Nb3Ni5Sb5 (space group C2, monoclinic); LDA; computed widest gap in the density of states around EF 0.418 eV; computed energy gap between occupied and unoccupied states 0.418 eV
In2GaBP4 (space group Pm, monoclinic); r²SCAN; computed widest gap in the density of states around EF 0.495 eV; computed energy gap between occupied and unoccupied states 0.495 eV
In3Ga3AlAs7 (space group Cm, monoclinic); HSE; computed widest gap in the density of states around EF 0.940 eV; computed energy gap between occupied and unoccupied states 0.940 eV
AuSiAs (space group P1, triclinic); r2SCAN0; computed widest gap in the density of states around EF 1.624 eV; computed energy gap between occupied and unoccupied states 1.624 eV